When the reaction [C6H6N]* + Ti(NMe2)4 → NMe2* + [C6H6N]Ti(NMe2)3 (Ti(NMe2)4 = tetrakis(dimethylamido)titanium) at a full inhibitor layer of aniline (bound by aniline + OH* → C6H6N* + H2O; 2.7 per nm²), less one molecule per cell, on a-TiO$_2$ slab with 4.1 surface OH per nm² (cell footprint 1.46 nm², gas pressure set to 10 Pa) is calculated with transition-state theory on r2SCAN+rVV10 (remark: not checked against measurements; no saddle was found; one patch of a glass that a learned potential made; the products lie above the transition state; with estimated vibrations), the log10 of the net rate per site in s⁻¹, ignoring competing reactions (150 °C) is 2.2, the log10 of the net rate per site in s⁻¹, ignoring competing reactions (250 °C) is 3.2 and the log10 of the net rate per site in s⁻¹, ignoring competing reactions (350 °C) is 3.1.
We ran transition-state theory on rev-vdW-DF2//r2SCAN+rVV10 on the reaction BuPO3H2 → PC4H11O3(H)* (in which the surface's O-H bond parts, with what it took from the surface in brackets; BuPO3H2 = butylphosphonic acid) on amorphous WO$_3$ slab with a surface OH density of 4.1 per nm², modeling the native oxide on tungsten (cell footprint 1.46 nm², gas pressure set to 10 Pa) (remark: this method missed its lab check on sticking probabilities; no saddle was found; one patch of a glass that a learned potential made; the product can fall back, so it assumes a further step that takes 1 s) and found that its log10 of the net rate per site in s⁻¹, ignoring competing reactions (150 °C) is 2.0, its log10 of the net rate per site in s⁻¹, ignoring competing reactions (250 °C) is -1.6, its log10 of the net rate per site in s⁻¹, ignoring competing reactions (350 °C) is -4.0 and its log10 of the net rate per site in s⁻¹, ignoring competing reactions (450 °C) is -5.8.